First-principles data

Calculations on Ti₂PtPd (#6) (lattice parameters set to NiPdTi₂ values) with rMS-RPBEl yield an electronic DOS in a window of about ±0.2 eV centered on the Fermi energy of 0.869 states/eV per atom and a mean magnitude of the group velocity on the Fermi surface of 3.271 10⁵ m/s. With DFT-PBEsol, we obtain for Ga₇PAs₂Sb₄ (#160) an enthalpy of formation of -0.16 eV atom⁻¹. Calculations on HgLi₂SiS₂Se₂ (#40) with hybrid DFT (HSE06) yield a density of 4.248 g/cm^3, a nearest-neighbor distance averaged over all atoms of 2.314 angstrom, an a-axis lattice constant of 8.187 angstrom, a lattice constant b of 8.196 angstrom and a c-axis lattice parameter of 10.83 angstrom. With DFT (r2SCAN), we obtain for La₅As₄Sb (#139) (biaxially strained by -0.75% in the (001) plane) an a-axis lattice constant of 4.406 angstrom, a c-axis lattice parameter of 31.40 angstrom, a density of 6.079 g/cm^3, a nearest-neighbor distance averaged over all atoms of 3.088 angstrom, a shortest La nearest-neighbour distance of 3.060 angstrom and a largest La–ligand distance in the first coordination shell of 3.256 angstrom. Calculations on C₅H₉NO₆S (#2) (uniaxial strain ε = +1.5% along [001]) with PBEsol+D3(BJ) yield a calculated lowest direct bandgap of 3.199 eV. Calculations on Na₂GeSSe₂ (#36) with r²SCAN+rVV10 yield an average electron effective mass of 0.42 m0. With HISS, we obtain for AlTi₃ (#194) (biaxially strained by +1.2% in the (101̄0) plane) an E_strained − E_unstrained of 3.025 meV atom⁻¹ and a ⟨σ_∥⟩ (tension positive) of 2.869 GPa. With DFT-PBEsol, we obtain for Ga₂CuAu₂La (#164) a density of 10.60 g/cm^3, a nearest-neighbor distance averaged over all atoms of 2.707 angstrom, an a-axis lattice constant of 4.397 angstrom, a c-axis lattice parameter of 6.887 angstrom and an average Cu-site bond length (12 nearest neighbors) of 2.877 angstrom. Calculations on SiC2N4 (Pn-3m) (+3% biaxial strain in the (001) plane) with mBJ (remark: doubtful) yield an average electron effective mass of 0.92 m0. Calculations on CdMgCa₄P₂As₂ (#8) (biaxially strained by +1% in the (001) plane) with r²SCANh yield a calculated E_g of 2.14 eV. With rVV10, we obtain for SnGeSeTe (#160) a Debye temperature Θ_D from the average sound velocity of 181.7 K. Calculations on ZnPt₂ (#227) with DFT-PBEsol yield an electronic DOS in a window of about ±0.2 eV centered on the Fermi energy of 0.970 states/eV per atom. Calculations on HfTiZr2O2 (Pm) (Pm order with 62% unlike pairs) with MACE-MPA-0 (machine-learned potential) yield an average volume per atom of 15.0 Å³ per atom. Calculations on Sn₃Ge₆C (#160) with GFN1-xTB (tight binding) yield an average volume per atom of 23.9 Å³ per atom. With DFT-PBEsol, we obtain for BiPtBaO₆ (#162) a ΔE relative to the P312 configuration of 24.83 meV atom⁻¹. Calculations on TiZr3S4Se4 (P3m1) (at 1 GPa) with HSE06+D3(BJ) yield a calculated lowest direct bandgap of 0.481 eV. With PET-MAD-S 1.6 (machine-learned potential), we obtain for Ga₃Rh₄Zr (#166) an average volume per atom of 14.6 Å³ per atom. Calculations on Al₄IrRh₃ (#123) (2.5 GPa) with TM yield an average volume per atom of 13.1 Å³ per atom. Calculations on CuAlS₂ (#166) (lattice parameters set to ScCuS₂ values) with hybrid DFT (HSE06) yield a nearest-neighbor distance averaged over all atoms of 2.309 angstrom and an average Al-site bond length (6 nearest neighbors) of 2.539 angstrom. With hybrid DFT (HSE06), we obtain for Sc2NiVO6 (R3) a magnetic moment of 0.30 μB per atom. With hybrid DFT (HSE06), we obtain for Cu₂KRb₃Sb₂ (#6) a density of 3.870 g/cm^3, a nearest-neighbor distance averaged over all atoms of 3.086 angstrom, an a-axis lattice constant of 6.622 angstrom, a lattice constant b of 6.504 angstrom, a c-axis lattice parameter of 6.966 angstrom and an angle between the a and c axes of the conventional cell of 107.7 °. Calculations on Al₄GaN₅ (#82) (uniaxial strain ε = +2% along [110]) with DD-r²SCANH yield a calculated E_g of 5.26 eV. Calculations on Cu₅Ag₃ (#10) (biaxially strained by +1.5% in the (001) plane) with hybrid DFT (HSE06) yield a calculated E_g of 0.00 eV. Calculations on Ag₃Rh₃Ru₂ (#25) with HSE12 yield a calculated E_g of 0.00 eV. With SevenNet-l3i5 (machine-learned potential), we obtain for Mg2YPO6 (R3) an elastic tensor component C44 of 75.81 GPa, an isotropic Poisson ratio (VRH) of 0.298, a v_L (polycrystal) of 7.926 km/s, a speed of sound (shear waves, polycrystal) of 4.255 km/s and a Debye temperature Θ_D from the average sound velocity of 643.9 K. With PET-OMat-S (machine-learned potential), we obtain for VFeCoAg (Pmmm) an enthalpy of formation of 0.25 eV atom⁻¹. With HSE06+D3(BJ), we obtain for AsS (#225) a calculated E_g of 0.00 eV. Experimentally, AsS (realgar, P21/c) has a band gap of 2.5 eV. Calculations on SrKCO₃F (#187) (biaxially strained by -2% in the (0001) plane) with DFT-PBEsol (remark: without LO-TO splitting) yield a highest-frequency Γ mode without LO–TO splitting of 1444 cm⁻¹. Calculations on Sc₇Ge₂Te₂ (#44) (uniaxial strain ε = +0.75% along [001]) with DFT (r2SCAN) yield an a-axis lattice constant of 4.002 angstrom, a lattice constant b of 13.85 angstrom, a c-axis lattice parameter of 8.950 angstrom, a density of 4.788 g/cm^3, a nearest-neighbor distance averaged over all atoms of 2.805 angstrom and a shortest Te nearest-neighbour distance of 2.861 angstrom. Calculations on Ga2Al4Sb5P (P3m1) with evGW0@r²SCAN yield a calculated lowest direct bandgap of 0.797 eV and a median energy of optical excitations of 4.396 eV. Calculations on SnLi₇ (#2) with DFT (r2SCAN) yield a density of 1.831 g/cm^3, a nearest-neighbor distance averaged over all atoms of 2.824 angstrom, an a-axis lattice constant of 5.030 angstrom, a lattice constant b of 5.121 angstrom, a c-axis lattice parameter of 6.129 angstrom and an average Sn-site bond length (12 nearest neighbors) of 2.943 angstrom. Calculations on Al₅Rh₄Ta (#123) with BLYP yield an electronic DOS in a window of about ±0.2 eV centered on the Fermi energy of 0.305 states/eV per atom.